Relaxed structures from a DFT study of these cases:
- tetrakis(dimethylamido)hafnium adsorbed on a full inhibitor layer of butyltrihydroxysilane (bound by Si(nBu)(OH)3 + OH* → SiC4H11O3* + H2O; 4.2 per nm²) on amorphous HfO2 with 6.7 OH per nm²
- the reaction [C4H10O3Si]H* + Hf(NMe2)4 → [C4H10O3Si]Hf(NMe2)3* + HNMe2 (Hf(NMe2)4 = tetrakis(dimethylamido)hafnium) at a full inhibitor layer of butyltrihydroxysilane (bound by Si(nBu)(OH)3 + OH* → SiC4H11O3* + H2O; 4.2 per nm²) on amorphous HfO2 with 6.7 OH per nm²
- the reaction Hf(NMe2)4 → HfC8H24N4(H)* (in which the surface's O-H bond parts, with what it took from the surface in brackets; Hf(NMe2)4 = tetrakis(dimethylamido)hafnium) at a full inhibitor layer of butyltrihydroxysilane (bound by Si(nBu)(OH)3 + OH* → SiC4H11O3* + H2O; 4.2 per nm²) on amorphous HfO2 with 6.7 OH per nm²
- the reaction O-H* + Hf(NMe2)4 → O-Hf(NMe2)3* + HNMe2 (Hf(NMe2)4 = tetrakis(dimethylamido)hafnium) at a full inhibitor layer of butyltrihydroxysilane (bound by Si(nBu)(OH)3 + OH* → SiC4H11O3* + H2O; 4.2 per nm²) on amorphous HfO2 with 6.7 OH per nm²
- tetrakis(dimethylamido)hafnium adsorbed on a full inhibitor layer of butyltrihydroxysilane (bound by Si(nBu)(OH)3 + OH* → SiC4H11O3* + H2O; 4.2 per nm²), less one molecule per cell, on amorphous HfO2 with 6.7 OH per nm²
- the reaction Hf(NMe2)4 → HfC8H24N4(H)* (in which the surface's O-H bond parts, with what it took from the surface in brackets; Hf(NMe2)4 = tetrakis(dimethylamido)hafnium) at a full inhibitor layer of butyltrihydroxysilane (bound by Si(nBu)(OH)3 + OH* → SiC4H11O3* + H2O; 4.2 per nm²), less one molecule per cell, on amorphous HfO2 with 6.7 OH per nm²
- the reaction [C4H10O3Si]H* + Hf(NMe2)4 → [C4H10O3Si]Hf(NMe2)3* + HNMe2 (Hf(NMe2)4 = tetrakis(dimethylamido)hafnium) at a full inhibitor layer of butyltrihydroxysilane (bound by Si(nBu)(OH)3 + OH* → SiC4H11O3* + H2O; 4.2 per nm²), less one molecule per cell, on amorphous HfO2 with 6.7 OH per nm²
- the reaction O-H* + Hf(NMe2)4 → O-Hf(NMe2)3* + HNMe2 (Hf(NMe2)4 = tetrakis(dimethylamido)hafnium) at a full inhibitor layer of butyltrihydroxysilane (bound by Si(nBu)(OH)3 + OH* → SiC4H11O3* + H2O; 4.2 per nm²), less one molecule per cell, on amorphous HfO2 with 6.7 OH per nm²

They can include metastable forms and reference structures, such as a clean host or a free molecule. Learned potentials proposed many of the starting structures, and made any amorphous part.

A slab (C16H54Hf28O71Si4), relaxed in r2SCAN+rVV10 with the first 49 atoms held:
173
Lattice="11.0452 0 0 -0.3012 10.8186 0 0 0 32.5" pbc="T T F"
H 3.936 6.808 6
O 4.147 7.473 6.655
H 0.503 1.544 7.021
H 2.618 3.776 7.005
O 1.034 0.885 7.479
O 1.971 3.436 7.627
H 6.892 8.544 7.691
O 1.544 9.102 7.869
O 9.528 8.735 8.066
Hf 3.057 7.979 8.209
H 4.377 10.627 8.22
O 2.018 6.307 8.3
O 4.565 9.685 8.312
O 6.901 8.257 8.61
Hf -0.088 9.996 8.559
O 10.165 4.413 8.75
Hf 2.333 1.742 8.914
O 4.261 1.958 8.916
Hf 1.026 4.792 8.981
H 6.879 6.044 8.958
O 9.872 0.572 9.287
O 6.962 5.309 9.578
O 7.571 2.533 9.751
Hf 8.725 8.243 9.782
O 1.72 0.124 9.932
Hf 5.617 9.168 10.042
O 1.548 3.061 10.13
Hf 8.717 4.309 10.109
O 3.958 7.954 10.117
Hf 5.618 2.347 10.356
O 9.403 6.454 10.389
O 10.53 9.066 10.431
O 5.564 0.263 10.567
Hf 8.797 1.012 10.78
O 7.66 9.826 10.836
O 0.983 5.385 10.872
O 5.046 4.194 10.951
O 6.887 7.56 10.973
O 9.74 2.813 11.216
Hf 6.206 5.764 11.69
O 1.466 8.172 11.661
Hf 0.733 10.249 11.7
Hf -0.152 6.857 11.828
Hf 0.517 3.438 11.92
O 7.726 4.499 11.956
O 4.279 2.079 12.061
O 6.846 1.814 12.203
Hf 3.387 7.977 12.179
O 5.192 9.052 12.168
O 10.032 0.165 12.224
O 1.045 1.49 12.357
O 4.172 6.147 12.368
O 2.866 10.216 12.523
O 10.263 5.041 12.586
Hf 5.215 0.317 12.675
O 9.371 8.104 12.748
Hf 4.006 3.952 12.773
Hf 7.338 8.747 12.769
O 2.029 4.129 13.151
O 6.757 6.906 13.451
Hf 7.439 3.157 13.579
O 5.775 4.345 13.589
O 6.674 10.477 13.614
O 0.491 9.849 13.759
O 0.367 6.861 13.915
Hf 10.795 1.06 13.97
O 8.863 1.75 14.17
O -0.049 3.148 14.158
O 2.87 8.154 14.249
O 4.462 0.281 14.647
O 3.79 2.866 14.579
Hf 10.229 5.126 14.569
Hf 2.347 10.251 14.61
Hf 10.057 8.55 14.676
O 8.246 4.672 14.847
O 7.935 8.721 14.882
O 1.608 1.251 15.045
H 5.524 5.188 14.987
O 6.555 1.943 15.133
Hf 1.851 3.351 15.085
Hf 8.008 0.283 15.333
O 3.146 5.179 15.32
Hf 7.42 6.689 15.347
O 9.659 10.491 15.285
Hf 1.917 6.772 15.379
O 9.427 6.768 15.535
O 5.68 5.691 15.837
O 0.725 5.008 15.853
Hf 4.79 1.891 15.968
O 0.516 8.196 16.164
H 8.136 4.108 16.42
H 0.993 8.917 16.631
O 2.35 9.903 16.615
O 6.509 10.02 16.92
O 8.527 1.264 17.039
O 2.948 3.128 16.964
Hf 4.114 5.042 17.126
O 3.029 6.919 17.125
O 5.452 3.411 17.242
O 7.069 7.451 17.234
O 10.571 2.897 17.35
H 6.414 3.614 17.332
H 5.694 10.508 17.265
O 8.087 3.905 17.385
O 4.648 0.524 17.504
H 10.864 3.809 17.48
H 3.171 7.672 17.733
H 9.593 9.627 17.66
Si 8.999 2.58 17.807
H 2.637 2.893 17.847
Si 7.226 8.896 17.925
H 9.638 7.156 17.957
Si 3.078 10.423 17.965
H 6.192 6.603 18.148
C 8.985 9.154 18.438
O 5.469 6.012 18.522
H 1.801 1.381 18.629
H 0.704 6.011 18.683
O 3.63 9.066 18.748
C 9.579 7.793 18.844
H 0.578 8.456 18.855
H 4.59 9.062 18.971
H 0.951 10.616 18.994
C 2.143 0.437 19.071
O 3.446 4.837 19.072
O 6.235 8.994 19.254
H 8.99 9.854 19.281
H 8.904 7.271 19.539
C -0.087 7.856 19.486
C 8.764 2.426 19.642
C 0.505 6.464 19.658
H 5.307 0.65 19.796
H 10.246 0.837 19.782
H 7.784 1.94 19.755
Si 4.568 5.649 19.896
H 6.384 8.424 20.014
H 8.648 3.422 20.084
H 3.622 7.683 20.141
H 3.623 2.431 20.249
H 10.857 5.811 20.196
H 1.447 6.473 20.207
C 9.82 1.626 20.413
H -0.146 8.372 20.452
C 2.463 0.63 20.56
H 7.546 5.441 20.581
H 10.663 2.282 20.662
H 5.798 3.725 20.706
O 4.113 7.024 20.651
C 5.012 0.873 20.821
C 3.645 1.546 20.896
H 1.568 1.036 21.037
H 2.329 10.468 21.021
C 5.586 4.717 21.116
H 5.789 1.514 21.245
H 8.43 0.333 21.404
H 4.714 10.756 21.387
C 6.903 5.417 21.47
C 9.263 0.991 21.683
H 6.718 6.463 21.751
H 3.499 1.919 21.915
H 10.456 10.248 21.867
H 4.99 4.556 22.023
H 9.675 5.078 21.953
H 8.825 1.774 22.313
H 7.688 3.655 22.399
C 10.296 0.209 22.48
C 7.643 4.728 22.612
H 0.053 0.861 22.834
C 9.049 5.269 22.827
H 9.037 6.35 22.993
H 9.549 10.547 23.353
H 7.052 4.832 23.528
H 9.533 4.805 23.688

A slab (C24H78Hf29N4O71Si4), relaxed in r2SCAN+rVV10 with the first 49 atoms held:
210
Lattice="11.0452 0 0 -0.3012 10.8186 0 0 0 35" pbc="T T F"
H 3.936 6.808 6
O 4.147 7.473 6.655
H 0.503 1.544 7.021
H 2.618 3.776 7.005
O 1.034 0.885 7.479
O 1.971 3.436 7.627
H 6.892 8.544 7.691
O 1.544 9.102 7.869
O 9.528 8.735 8.066
Hf 3.057 7.979 8.209
H 4.377 10.627 8.22
O 2.018 6.307 8.3
O 4.565 9.685 8.311
O 6.901 8.257 8.61
Hf -0.088 9.996 8.559
O 10.165 4.413 8.75
Hf 2.333 1.742 8.914
O 4.261 1.958 8.916
Hf 1.026 4.792 8.981
H 6.879 6.044 8.958
O 9.872 0.572 9.287
O 6.962 5.309 9.578
O 7.571 2.533 9.751
Hf 8.725 8.243 9.782
O 1.72 0.124 9.932
Hf 5.617 9.168 10.042
O 1.548 3.061 10.13
Hf 8.717 4.309 10.109
O 3.958 7.954 10.117
Hf 5.618 2.347 10.356
O 9.403 6.454 10.389
O 10.53 9.066 10.431
O 5.564 0.263 10.567
Hf 8.797 1.012 10.78
O 7.66 9.826 10.836
O 0.983 5.385 10.872
O 5.046 4.194 10.951
O 6.887 7.56 10.973
O 9.74 2.813 11.216
Hf 6.206 5.764 11.69
O 1.466 8.172 11.661
Hf 0.733 10.249 11.7
Hf -0.152 6.857 11.828
Hf 0.517 3.438 11.92
O 7.726 4.499 11.956
O 4.279 2.079 12.061
O 6.846 1.814 12.203
Hf 3.387 7.977 12.179
O 5.192 9.052 12.168
O 10.033 0.167 12.224
O 1.048 1.49 12.357
O 4.172 6.146 12.369
O 2.869 10.213 12.518
O 10.261 5.04 12.581
Hf 5.216 0.318 12.673
O 9.368 8.102 12.741
Hf 4.007 3.952 12.774
Hf 7.335 8.746 12.769
O 2.03 4.134 13.157
O 6.749 6.906 13.451
Hf 7.436 3.16 13.579
O 5.773 4.346 13.592
O 6.674 10.479 13.612
O 0.493 9.851 13.758
O 0.364 6.857 13.914
Hf 10.797 1.063 13.971
O 8.864 1.754 14.171
O -0.047 3.15 14.156
O 2.87 8.149 14.248
O 4.461 0.299 14.642
O 3.79 2.875 14.588
Hf 10.224 5.128 14.564
Hf 2.353 10.257 14.6
Hf 10.053 8.55 14.669
O 8.242 4.671 14.85
O 7.935 8.72 14.874
H 5.488 5.201 15.029
O 1.609 1.251 15.052
O 6.56 1.951 15.146
Hf 1.853 3.355 15.095
Hf 8.008 0.282 15.328
Hf 7.412 6.684 15.346
O 9.658 10.491 15.28
O 3.137 5.182 15.352
Hf 1.911 6.776 15.386
O 9.421 6.768 15.531
O 0.709 5.006 15.86
O 5.663 5.706 15.869
Hf 4.795 1.903 15.977
O 0.503 8.205 16.152
H 8.157 4.104 16.421
H 1.002 8.927 16.596
O 2.374 9.867 16.589
O 6.511 10.015 16.89
O 8.536 1.248 17.048
O 2.937 3.134 16.986
Hf 4.091 5.073 17.18
O 2.949 6.903 17.173
O 7.079 7.451 17.225
H 5.697 10.502 17.247
O 10.61 2.863 17.306
O 5.449 3.432 17.258
H 6.411 3.627 17.332
H 10.893 3.785 17.374
O 8.131 3.898 17.386
O 4.667 0.504 17.491
H 9.614 9.566 17.609
Si 9.04 2.565 17.789
H 3.091 7.636 17.809
H 2.609 2.883 17.859
Si 7.232 8.9 17.901
Si 3.09 10.405 17.941
H 9.492 7.078 17.996
H 1.516 1.038 18.129
H 6.155 6.649 18.206
C 9 9.135 18.407
H 0.37 5.822 18.507
O 5.359 6.164 18.56
H 0.577 8.319 18.595
C 9.562 7.768 18.841
O 3.568 9.052 18.758
C 2.094 0.511 18.901
H 4.508 8.941 19.003
O 3.488 4.801 19.128
O 6.25 9.006 19.23
H 9.036 9.861 19.225
H 1.096 10.553 19.245
H 4.32 2.194 19.286
C -0.037 7.775 19.317
C 0.497 6.354 19.455
C 8.845 2.451 19.628
H 8.934 7.332 19.633
H 10.256 0.785 19.712
H 1.568 6.305 19.672
H 7.802 2.136 19.767
H 1.826 2.388 19.939
Si 4.648 5.561 19.977
H 6.541 8.59 20.048
C 2.427 1.478 20.065
H 8.899 3.457 20.052
C 3.884 1.907 20.245
H 6.164 3.628 20.207
H -0.047 5.796 20.224
H 0.044 8.322 20.263
C 9.771 1.493 20.393
H 7.842 5.325 20.426
H 4.568 10.778 20.36
H 10.593 2.058 20.848
H 3.879 2.818 20.838
C 5.893 4.482 20.834
C 4.782 0.887 20.927
H 8.2 0.169 21.014
H 2.079 1.045 21.01
H 5.795 1.281 21.046
O 4.152 6.694 20.999
H 3.01 9.309 21.235
C 7.153 5.237 21.276
H 1.87 7.328 21.296
C 9.038 0.707 21.477
H 10.034 9.805 21.501
H 6.904 6.259 21.587
H 5.512 8.976 21.633
H 1.319 9.701 21.575
H 5.403 4.073 21.726
H 4.407 0.638 21.925
H 9.913 4.967 21.943
H 7.202 8.507 21.992
C 2.211 9.205 21.967
H 2.27 4.68 22.078
H 8.587 1.403 22.191
H 7.946 3.484 22.23
N 1.967 7.773 22.207
C 9.64 10.544 22.204
C 7.849 4.552 22.448
H -0.142 7.87 22.446
C 6.226 8.791 22.439
H 10.795 0.237 22.658
H 2.993 3.182 22.656
C 9.213 5.141 22.765
H 9.144 6.222 22.913
H 2.49 9.683 22.909
H 6.397 9.758 22.941
C 2.644 4.173 22.978
C 0.747 7.548 22.995
H 9.113 10.003 22.994
Hf 3.911 6.872 23.07
H 0.649 6.489 23.235
H 7.193 4.626 23.324
N 5.72 7.794 23.342
N 3.7 4.935 23.614
H 1.789 4.009 23.656
H 9.648 4.708 23.669
H 0.822 8.109 23.924
H 4.82 3.301 24.345
H 7.553 7.303 24.281
C 6.544 7.674 24.523
C 4.315 4.214 24.7
H 4.243 9.454 24.774
N 3.262 7.603 24.93
H 6.668 8.642 25.034
H 5.06 4.835 25.201
H 6.093 6.982 25.237
C 3.544 8.93 25.431
H 3.577 3.905 25.456
H 2.127 5.923 25.481
H 2.633 9.549 25.521
C 2.383 6.918 25.852
H 1.438 7.464 26.024
H 3.992 8.898 26.438
H 2.851 6.799 26.842

A slab (C22H71Hf29N3O71Si4), relaxed in r2SCAN+rVV10 with the first 49 atoms held:
200
Lattice="11.0452 0 0 -0.3012 10.8186 0 0 0 35" pbc="T T F"
H 3.936 6.808 6
O 4.147 7.473 6.655
H 0.503 1.544 7.021
H 2.618 3.776 7.005
O 1.034 0.885 7.479
O 1.971 3.436 7.627
H 6.892 8.544 7.691
O 1.544 9.102 7.869
O 9.528 8.735 8.066
Hf 3.057 7.979 8.209
H 4.377 10.627 8.22
O 2.018 6.307 8.3
O 4.565 9.685 8.311
O 6.901 8.257 8.61
Hf -0.088 9.996 8.559
O 10.165 4.413 8.75
Hf 2.333 1.742 8.914
O 4.261 1.958 8.916
Hf 1.026 4.792 8.981
H 6.879 6.044 8.958
O 9.872 0.572 9.287
O 6.962 5.309 9.578
O 7.571 2.533 9.751
Hf 8.725 8.243 9.782
O 1.72 0.124 9.932
Hf 5.617 9.168 10.042
O 1.548 3.061 10.13
Hf 8.717 4.309 10.109
O 3.958 7.954 10.117
Hf 5.618 2.347 10.356
O 9.403 6.454 10.389
O 10.53 9.066 10.431
O 5.564 0.263 10.567
Hf 8.797 1.012 10.78
O 7.66 9.826 10.836
O 0.983 5.385 10.872
O 5.046 4.194 10.951
O 6.887 7.56 10.973
O 9.74 2.813 11.216
Hf 6.206 5.764 11.69
O 1.466 8.172 11.661
Hf 0.733 10.249 11.7
Hf -0.152 6.857 11.828
Hf 0.517 3.438 11.92
O 7.726 4.499 11.956
O 4.279 2.079 12.061
O 6.846 1.814 12.203
Hf 3.387 7.977 12.179
O 5.192 9.052 12.168
O 10.03 0.164 12.223
O 1.042 1.49 12.353
O 4.174 6.148 12.37
O 2.866 10.216 12.518
O 10.262 5.043 12.584
Hf 5.215 0.317 12.674
O 9.371 8.103 12.749
Hf 4.007 3.952 12.774
Hf 7.339 8.745 12.769
O 2.03 4.131 13.15
O 6.761 6.903 13.449
Hf 7.44 3.155 13.581
O 5.776 4.344 13.591
O 6.673 10.473 13.615
O 0.49 9.851 13.758
O 0.373 6.858 13.916
Hf 10.79 1.061 13.969
O 8.858 1.743 14.174
O -0.053 3.15 14.155
O 2.871 8.159 14.256
O 4.461 0.287 14.645
O 3.788 2.868 14.577
Hf 10.232 5.128 14.567
Hf 2.345 10.259 14.605
Hf 10.06 8.55 14.678
O 8.249 4.672 14.852
O 7.934 8.716 14.884
O 1.604 1.26 15.036
H 5.511 5.211 14.987
O 6.558 1.939 15.134
Hf 1.852 3.353 15.083
Hf 8.003 0.269 15.339
O 3.148 5.186 15.321
Hf 7.429 6.685 15.343
O 9.657 10.488 15.282
Hf 1.918 6.777 15.388
O 9.435 6.768 15.537
O 5.672 5.712 15.837
O 0.722 5.004 15.859
Hf 4.794 1.898 15.967
O 0.519 8.206 16.16
H 8.159 4.106 16.435
H 0.995 8.935 16.617
O 2.318 9.947 16.61
O 8.531 1.256 17.032
O 2.953 3.147 16.963
O 6.51 9.997 16.952
Hf 4.111 5.059 17.133
O 5.461 3.425 17.231
O 2.998 6.9 17.159
O 10.596 2.875 17.348
H 6.423 3.62 17.321
O 7.118 7.421 17.252
H 5.68 10.476 17.272
H 10.875 3.797 17.42
O 8.119 3.898 17.399
O 4.656 0.527 17.495
H 9.534 9.653 17.636
Si 9.024 2.561 17.802
H 2.647 2.904 17.845
H 3.131 7.636 17.798
Si 7.208 8.865 17.966
Si 3.074 10.439 17.954
H 6.262 6.567 18.089
H 9.646 7.194 18.154
O 5.493 6.037 18.496
C 8.954 9.217 18.456
H 0.575 8.667 18.683
O 3.565 9.055 18.697
H 1.991 1.526 18.776
H 0.773 6.197 18.893
H 0.929 10.81 18.912
C 9.63 7.931 18.964
C 2.188 0.495 19.09
O 3.522 4.793 19.114
H 4.469 9.027 19.058
H 8.937 9.984 19.238
O 6.236 8.878 19.311
C 0.01 8.142 19.458
C 8.781 2.382 19.634
H 7.808 1.878 19.726
H 5.304 0.586 19.818
H 10.337 0.859 19.811
C 0.718 6.835 19.779
H 9.035 7.483 19.774
H 6.042 8.043 19.755
Si 4.722 5.53 19.895
H 8.639 3.372 20.075
H 1.744 7.007 20.113
H 0.009 8.803 20.333
C 9.83 1.602 20.436
H 6.14 3.579 20.358
H 7.808 5.322 20.416
C 2.476 0.466 20.596
H 3.639 2.285 20.587
H 0.187 6.281 20.558
H 10.62 2.287 20.767
O 4.349 6.855 20.767
C 5.034 0.661 20.872
C 5.874 4.489 20.904
H 2.31 10.244 20.915
H 1.581 0.831 21.111
C 3.666 1.302 21.074
H 8.487 0.161 21.276
C 7.144 5.266 21.288
H 4.759 10.471 21.298
H 5.817 1.246 21.362
H 6.903 6.309 21.544
C 9.221 0.891 21.641
H 5.35 4.171 21.813
H 9.922 5.015 21.828
H 6.908 8.764 21.906
H 10.536 10.305 21.932
H 3.532 1.488 22.146
H 2.369 5.068 22.087
H 8.649 1.61 22.237
H 7.973 3.581 22.325
C 10.252 0.2 22.516
C 7.889 4.662 22.474
H 0.315 8.325 22.614
H 3.19 3.638 22.696
C 9.273 5.263 22.672
H 9.226 6.354 22.738
Hf 4.048 7.255 22.691
H 10.955 0.924 22.94
H 1.032 6.733 22.852
C 2.787 4.614 22.996
C 6.824 8.865 22.99
N 2.371 8.337 23.127
C 1.044 7.763 23.214
H 6.827 9.941 23.218
H 1.695 10.343 23.164
H 9.492 10.475 23.346
H 7.28 4.8 23.374
H 7.726 8.431 23.445
N 5.622 8.231 23.478
H 9.753 4.893 23.581
N 3.816 5.455 23.582
H 3.395 10.117 23.588
H 1.951 4.436 23.688
C 2.398 9.677 23.681
H 0.674 7.753 24.253
H 4.952 3.869 24.389
C 4.474 4.814 24.694
H 2.122 9.68 24.748
C 5.439 8.406 24.908
H 5.253 5.459 25.106
H 4.495 7.95 25.241
H 5.394 9.469 25.186
H 3.769 4.572 25.504
H 6.247 7.937 25.486
